We ran HSE06 on r2SCAN+rVV10 geometries on ZrO2 in the polar orthorhombic Pca2_1 structure with Mo replacing 12.5% of the cations and 6.25% of the cation sites left empty for charge compensation (fully relaxed, one Zr26Mo4O64 SQS, uniform shift-across (SA) switching path through Pbcm, O passing through the cation planes) (remark: not checked against measurements) and found that its polarization switching barrier is 175.2 meV per formula unit.
When wz-AlN:Mg,Ta with 25% Mg and 12.5% Ta as percentages of all cation sites (stress-free, one Al30Mg12Ta6N48 SQS, most favourable unconstrained ferroelectric reversal path identified in a cell of 48 f.u.) is calculated with r2SCAN (remark: not checked against measurements), the polarization switching barrier is 68.3 meV per formula unit.
When HfO2:(Sc,Ta) in the polar Pca2₁ phase, on 6.25% and 6.25% of cation sites respectively (stress-free, one Hf28Sc2Ta2O64 SQS, most favourable unconstrained ferroelectric reversal path identified in a cell of 32 f.u.) is calculated with LDA (remark: not checked against measurements), the polarization switching barrier is 55.1 meV per formula unit.
When polar orthorhombic (Pca21) ZrO2 with Be on 6.25% of the cation sites and compensating vacancies on 3.12% of the O sites (stress-free, one Zr30Be2O62 SQS, most favourable unconstrained ferroelectric reversal path identified in a cell of 32 f.u.) is calculated with PBEsol (remark: not checked against measurements), the polarization switching barrier is 43.8 meV per formula unit.
We ran LDA on polar orthorhombic (Pca21) HfO2 with Al on 12.5% of the cation sites, Ce on 6.25% of the cation sites and compensating vacancies on 3.12% of the O sites (stress-free, one quasi-random Hf26Al4Ce2O62 cell, lowest unconstrained path found for polarization reversal in 32 formula units) (remark: not checked against measurements; the path passes a structure below both polar states) and found that its polarization switching barrier is 13.7 meV per formula unit.
When wurtzite ZnO with Mg on 33.3% of the cation sites ((0001) film at +1% biaxial strain, one quasi-random Zn32Mg16O48 cell, uniform polarization reversal through the layered hexagonal structure) is calculated with r2SCAN (remark: not checked against measurements), the polarization switching barrier is 151.7 meV per formula unit and the energy difference between the reversed and initial states at fixed dopant positions is -0.1 meV per formula unit.
When HfO2:Si (Pca2₁, Si on 6.25% of cation sites) ((111) layer under equibiaxial strain of +1%, one Hf30Si2O64 special quasi-random cell, domain-wall-free polarization reversal through the tetragonal phase) is calculated with LDA (remark: not checked against measurements; the tetragonal structure is distorted), the polarization switching barrier is 27.6 meV per formula unit, the energy difference between the reversed and initial states at fixed dopant positions is 15.7 meV per formula unit and the spontaneous polarization P_s (half the switched charge along c) is 40.1 μC/cm².
We ran HSE06 on r2SCAN+rVV10 geometries on Gd-doped wurtzite GaN with Gd on 8.33% of cation sites (stress-free, one Ga44Gd4N48 SQS, most favourable unconstrained ferroelectric reversal path identified in a cell of 48 f.u.) (remark: not checked against measurements) and found that its polarization switching barrier is 90.2 meV per formula unit.
We ran r2SCAN+rVV10 on Hf0.5Zr0.5O2:(Y,Ta) in the polar Pca2₁ phase, on 3.12% and 3.12% of cation sites respectively (fully relaxed, one Hf15Zr15YTaO64 SQS, uniform shift-across (SA) switching path through Pbcm, O passing through the cation planes) (remark: not checked against measurements) and found that its polarization switching barrier is 147.3 meV per formula unit, its energy difference between the reversed and initial states at fixed dopant positions is 0.6 meV per formula unit and its spontaneous polarization P_s (half the switched charge along c) is 67.5 μC/cm².
When w-Zn0.67Mg0.33O with 4.17% Y and 2.08% compensating vacancies on the cation sublattice (stress-free, single Zn29Mg16Y2O48 special quasirandom structure, collective polarization reversal through the hexagonal-BN-like intermediate) is calculated with r2SCAN+rVV10 (remark: not checked against measurements), the polarization switching barrier is 28.8 meV per formula unit and the energy difference between the reversed and initial states at fixed dopant positions is 0.8 meV per formula unit.
We ran PBEsol on polar orthorhombic (Pca21) HfO2 with Ca on 3.12% of the cation sites and compensating vacancies on 1.56% of the O sites ((111)-oriented film at +1% epitaxial strain, biaxial, one Hf31CaO63 special quasirandom structure, uniform switching in which polar layers become spacers and vice versa) (remark: not checked against measurements; another path to the same state is lower) and found that its polarization switching barrier is 78.1 meV per formula unit.
When polar orthorhombic (Pca21) HfO2 with Sc on 3.12% of the cation sites and Ta on 3.12% of the cation sites (stress-free, one quasi-random Hf30ScTaO64 cell, uniform polarization reversal with oxygen crossing the cation planes, through Pbcm) is calculated with LDA (remark: not checked against measurements), the polarization switching barrier is 164.5 meV per formula unit, the energy difference between the reversed and initial states at fixed dopant positions is -0.1 meV per formula unit and the spontaneous polarization P_s (half the switched charge along c) is 67.5 μC/cm².
When polar orthorhombic (Pca21) HfO2 with Ce on 6.25% of the cation sites ((111) film at 0% biaxial strain, one quasi-random Hf30Ce2O64 cell, lowest unconstrained path found for polarization reversal in 32 formula units) is calculated with HSE06 on r2SCAN+rVV10 geometries (remark: not checked against measurements), the polarization switching barrier is 66.5 meV per formula unit.
We ran HSE06 on r2SCAN+rVV10 geometries on wz-GaN:Mg,Hf with 12.5% Mg and 12.5% Hf as percentages of all cation sites (stress-free, single Ga36Mg6Hf6N48 special quasirandom structure, collective polarization reversal through the hexagonal-BN-like intermediate) (remark: not checked against measurements) and found that its polarization switching barrier is 280.5 meV per formula unit.
When wurtzite AlN with Mg on 4.17% of the cation sites and V on 2.08% of the cation sites (stress-free, one quasi-random Al45Mg2VN48 cell, uniform polarization reversal through the layered hexagonal structure) is calculated with r2SCAN+rVV10 (remark: not checked against measurements), the polarization switching barrier is 194.8 meV per formula unit, the energy difference between the reversed and initial states at fixed dopant positions is 0.8 meV per formula unit and the spontaneous polarization P_s (half the switched charge along c) is 133.5 μC/cm².
We ran PBEsol on wurtzite ZnO with Mg on 66.7% of the cation sites ((0001) film at -3% biaxial strain, one quasi-random Mg32Zn16O48 cell, lowest unconstrained path found for polarization reversal in 48 formula units) (remark: not checked against measurements) and found that its polarization switching barrier is 64.1 meV per formula unit.